{"compound": "Ti2CoAl3", "space_group": "P63/mmc", "method": "DFT (r2SCAN)", "ΔHf [eV atom⁻¹]": -0.46}
{"compound": "BiRh2Te3", "space_group": "P-3m1", "method": "r2SCAN+D4", "ΔHf [eV atom⁻¹]": -0.39}